Computed values

a-InGaZnO4 (cooling rate 3 K/ps), Ga atom (bonded to 5 O; 3.15 Å from the defect) at an O vacancy holding one H (charge +1; as H on metal; the missing O was bonded to 3 In and 1 Zn; nearest metals Zn at 2.0 Å, In at 2.0 Å, In at 2.7 Å, In at 3.1 Å and Ga at 3.3 Å) by r²SCAN (remark: such values missed their lab check; a learned potential made the glass) -> ⁷¹Ga NMR quadrupolar coupling parameter C_Q 15.6 MHz, EFG asymmetry parameter η 0.19